First-principles data

SrPbHfTiO6 (space group Pmmm) by PBE => ρ 7.710 g/cm3, mean nearest-neighbor separation 2.162 angstrom, lattice parameter along the a axis 4.075 angstrom, unit-cell edge length b 5.697 angstrom, cell length c 5.726 angstrom, mean distance d_avg of the 12 nearest atoms from the Pb site 2.877 angstrom
B1 SSc by PBE => elastic tensor component C44 33.11 GPa, Poisson's ratio νH in the Hill approximation 0.275, longitudinal wave velocity of the polycrystalline aggregate 6.904 km/s, vt (polycrystal) 3.848 km/s, ΘD (elastic) 488.6 K
Mo3S4Te2, ultrathin sheet, ε = +1.6% along the shortest lattice translation, zero transverse strain by Stillinger-Weber (force field) => E_strain 2.016 meV/atom, σ2D (uniaxial, tensile positive) 1.290 N/m
CNTaZr (space group P3m1, no. 156), -1.5% (0001) biaxial strain by LDA => calculated Eg 0.00 eV
BiInNiZn (space group P3m1, no. 156), +0.5% (0001) biaxial strain by PET-MAD-S 1.6 (machine-learned potential) => V/N 20.4 Å³ per atom
O2V (space group P2_1/c, no. 14) by HSE06+D3(BJ)-ATM => maximum site-projected spin moment 0.842 μB
BrCaCl (space group P2/m, no. 10), +2.4% (001) biaxial strain by PBEsol => calculated smallest direct gap 4.715 eV
GaSb3Se2Te4 (space group Pm, no. 6) by PET-OMat-S+D3(BJ) (machine-learned potential) => V/N 28.1 Å³ per atom
PtS3SeSn (space group P3m1, no. 156), +1.6% equibiaxial strain in (0001), other strain components zero by optB88-vdW => E_strain 6.452 meV/atom, mean biaxial stress (tension positive) 2.786 GPa
Mo2S7SeW2, ultrathin sheet by GFN1-xTB (tight binding) => calculated smallest direct gap 1.741 eV
B6NP5 (space group Cm, no. 8), [100]–[010] shear strain: +1.5% by PBEsol (remark: doubtful) => electron effective mass 0.34 mₑ
HfN5Zr4 (space group I4/m, no. 87), -1.5% strain along [001], no Poisson relaxation by PET-MAD-S 1.6 (machine-learned potential) => E_strain 4.405 meV/atom, longitudinal stress in uniaxial tension (+) or compression (−) -7.982 GPa